Calculated properties

compound  symmetry  case  method  remark  DOS within ~0.4 eV of EF [states/eV per atom]
orthorhombic platinum silicide  Pnma  aluminum atom occupying a silicon lattice site (AlSi), Al doping level: 12.5%  PBE  -  0.218
ordered Hf0.5Ti0.5GeSi  F222  tin atom occupying a silicon lattice site (SnSi), Sn doping level: 8.33%  r2SCAN  -  0.338
GeC3Si6  Cm  -  PBEsol  -  0.127
HfZrSe2Te2  P-3m1  -  rev-vdW-DF2  doubtful  0.265